Ta₆Mo₃W₂Co in Immm by DFT-r2SCAN → average nearest-neighbor distance around W (CN = 8) 2.770 Å
TaNb₂Mo₇W in Cm by DFT-r2SCAN → average nearest-neighbor distance around W (CN = 8) 2.756 Å, average nearest-neighbor distance around Mo (CN = 8) 2.756 Å
ordered Ta₇Mo₀.₅W₀.₅ in Cmmm by DFT-r2SCAN → average nearest-neighbor distance around W (CN = 8) 2.802 Å
Ta₆MoW₄Co in Imm2 by DFT-r2SCAN → average nearest-neighbor distance around W (CN = 8) 2.772 Å
TaNb2Mo2W6 in Cm by DFT-r2SCAN → average nearest-neighbor distance around W (CN = 8) 2.764 Å, average nearest-neighbor distance around Mo (CN = 8) 2.760 Å
Ta₂Re₃W₂ in Cm by DFT-r2SCAN → average nearest-neighbor distance around W (CN = 8) 2.737 Å, average nearest-neighbor distance around Re (CN = 8) 2.742 Å